DFT results

Within hybrid DFT (HSE06), a (001) slab of cadmium diarsenide in P41212 (20.6 Å film) is found to have an average nearest-neighbor distance ⟨d_NN⟩ of 2.483 Å, a geometric slab thickness excluding atomic radii of 18.62 Å and a closest atom–atom distance of 2.400 Å.
A (100) slab of BCa3Ir2 in C2/c (13.4 Å film) was studied in DFT (r2SCAN), where its average nearest-neighbor distance ⟨d_NN⟩ equals 2.306 Å, its geometric slab thickness excluding atomic radii equals 12.10 Å and its closest atom–atom distance equals 1.889 Å.
Within DFT (r2SCAN), the (001) surface of Au4Cu4Ge in I4/mmm (7.5 Å film) is found to have an average nearest-neighbor distance ⟨d_NN⟩ of 2.621 Å, a geometric slab thickness excluding atomic radii of 5.832 Å and a closest atom–atom distance of 2.501 Å.
Within hybrid DFT (HSE06), a (11-20) slab of HgS2SeZn2 in P3m1 (6.0 Å film) is found to have an average nearest-neighbor distance ⟨d_NN⟩ of 2.347 Å, a geometric slab thickness excluding atomic radii of 4.499 Å and a closest atom–atom distance of 2.272 Å.